{"compound": "surface step CCHCHCC* → CHCHC* + C2* on Al-terminated ZrAl3(110) with the D0₂₃ structure", "method": "rev-vdW-DF2", "stretched C–C distance of the dissociating bond in the transition state [Å]": 2.10, "TS imaginary mode frequency with a frozen slab (absolute value) [cm-1]": 391, "net adsorbate charge at the transition state from Bader analysis [e]": -4.85, "zero-point vibrational energy correction to the forward reaction barrier [eV]": -0.08}
{"compound": "splitting of CHCHCCHC* into CHCHCCH* + C* on Mo/Si mixed-terminated MoSi2(110) (tetragonal phase)", "method": "rev-vdW-DF2", "stretched C–C distance of the dissociating bond in the transition state [Å]": 2.20, "TS imaginary mode frequency with a frozen slab (absolute value) [cm-1]": 340, "net adsorbate charge at the transition state from Bader analysis [e]": -3.78, "zero-point vibrational energy correction to the forward reaction barrier [eV]": -0.07}
{"compound": "ring-opening of surface-bound cyclo[CCCCCHCH] into CCCHCHCC* on the silicon/titanium-terminated (0001) facet of Ti5Si3", "method": "rev-vdW-DF2", "remark": "the program warned about an electronic state", "stretched C–C distance of the dissociating bond in the transition state [Å]": 2.54, "TS imaginary mode frequency with a frozen slab (absolute value) [cm-1]": 69, "net adsorbate charge at the transition state from Bader analysis [e]": -2.53, "zero-point vibrational energy correction to the forward reaction barrier [eV]": -0.07}
{"compound": "reaction cyclo[C(CH2)CCHCHCH]* → cyclo[CCCHCHCH]* + CH2* on Si-terminated ZrSi2(021) (axes c < a < b)", "method": "rev-vdW-DF2", "remark": "the barrier may be far too high, as the path may not begin at the reactant's lowest pose", "stretched C–C distance of the dissociating bond in the transition state [Å]": 2.15, "TS imaginary mode frequency with a frozen slab (absolute value) [cm-1]": 316, "net adsorbate charge at the transition state from Bader analysis [e]": -2.57, "zero-point vibrational energy correction to the forward reaction barrier [eV]": -0.14}
{"compound": "the reaction CHCC* → CH* + C2* on Al/Cu-terminated η2-CuAl(001) (axes b < c < a)", "method": "rev-vdW-DF2", "remark": "the surface itself rearranges; a much lower path may exist", "stretched C–C distance of the dissociating bond in the transition state [Å]": 1.93, "TS imaginary mode frequency with a frozen slab (absolute value) [cm-1]": 244, "net adsorbate charge at the transition state from Bader analysis [e]": -3.14, "zero-point vibrational energy correction to the forward reaction barrier [eV]": -0.10}